{"formula": "MoF6 on θ-TaN(0001) carrying a complete NH overlayer in the lattice sites of the next N layer", "case": "coverage 1.12 per nm², intact", "xc": "rev-vdW-DF2", "remark": "an idealized termination; a bond of the surface opens", "d_min(Mo_ads-Ta_surf) [angstrom]": 2.66}